Simulation summary

Within r2SCAN meta-GGA, RbGaBiH in P3m1 is found to have a B$_{0}$ of 24 GPa. Within DFT (PBEsol), Pt4Cu3 in I4/mmm (on the lattice of Au4Cu3) is found to have a B$_{0}$ of 144 GPa.